Computed values

Within r2SCAN+rVV10, the reaction RuEt(CO)2* + H2 → RuH(CO)2* + C2H6 on amorphous HfO2 with 6.7 OH per nm², carrying the product of O-H* + RuCpEt(CO)2 → O-RuEt(CO)2* + CpH (cell footprint 1.19 nm²) (remark: one patch of a glass that a learned potential made; the precursor's own reaction is doubtful) is found to have a dTS(H–C) of the bond formed in the reaction of 1.72 Å, a dTS(Ru–H) of the bond formed in the reaction of 1.64 Å, an interatomic H–H distance at the TS for a bond that breaks of 1.11 Å, a dTS(Ru–C) of the bond cleaved in the reaction of 2.24 Å, a lower limit on the imaginary-mode wavenumber at the TS of 854 cm^-1 and a zero-point correction to the TS energy referenced to the separated reactants of 0.10 eV.